Calculated properties

Ge<sub>5</sub>Si<sub>2</sub>C in P3m1, neutral vacancy on the germanium sublattice (site 3 of 5), calculated in a cell of 32 atoms by PBEsol → density of states N(E) averaged over approximately E<sub>F</sub> ± 0.4 eV 0.187 states/eV per atom
Al<sub>4</sub>Hf<sub>2</sub>C<sub>5</sub> in C2/m, molybdenum on the hafnium site, 1 of 6 replaced by vdW-DF-cx → density of states N(E) averaged over approximately E<sub>F</sub> ± 0.4 eV 0.191 states/eV per atom
Ta<sub>3</sub>CrTe<sub>4</sub>Se<sub>4</sub>, ultrathin sheet by PW91 (remark: not the ground state) → density of states N(E) averaged over approximately E<sub>F</sub> ± 0.4 eV 0.467 states/eV per atom, spin polarization ratio near the Fermi energy 18.33 %, largest local spin magnetic moment μ<sub>spin</sub> 2.376 μB
YNiAl in P-62m by PBEsol → density of states N(E) averaged over approximately E<sub>F</sub> ± 0.4 eV 0.727 states/eV per atom
IrSeTe in R3, neutral vacancy on the selenium sublattice (site 2 of 2), calculated in a cell of 24 atoms by vdW-DF-C09 → density of states N(E) averaged over approximately E<sub>F</sub> ± 0.4 eV 0.567 states/eV per atom
NbWS3Se in P3m1, neutral W interstitial, 24-atom cell by r2SCAN+rVV10 → density of states N(E) averaged over approximately E<sub>F</sub> ± 0.4 eV 0.312 states/eV per atom
rock-salt indium nitride in Fm-3m by TPSS (remark: doubtful: the average over energy may be far from the value at the Fermi level itself, and can even change the other way) → density of states N(E) averaged over approximately E<sub>F</sub> ± 0.4 eV 0.196 states/eV per atom
Cu in Fm-3m by PBE → density of states N(E) averaged over approximately E<sub>F</sub> ± 0.4 eV 0.286 states/eV per atom